AlIn2As3 (space group I-4m2) by PET-OMat-S (machine-learned potential) (remark: without LO-TO splitting) -> top optical phonon 332 cm⁻¹
Al2YScO6 (space group P4/mmm) by DFT (PBEsol) (remark: without LO-TO splitting) -> top optical phonon 875 cm⁻¹